DFT results

NbW3S7Se (Pm), -1% biaxial strain in the (001) plane by DFT (LDA) (remark: doubtful: the average over energy may be far from the value at the Fermi level itself, and can even change the other way) → near-Fermi-level density of states (DOS, window half-width ≈ 0.4 eV) 0.238 states/eV per atom